r2SCAN run on interstitial-type H defect near the boundary of non-crystalline Al₂O₃ on non-crystalline SiO₂, 5.1 Å into the amorphous SiO2 from interface 1, bonded to 1 O at charge +1, bonded to 1 Si at charge -1 (remark: one site in one model; its depth differs with its charge; the same calculation in HSE06 missed its lab check) finished: thermodynamic charge-state transition energy (+1/-1) measured from the valence band top of amorphous Al₂O₃ = 2.84 eV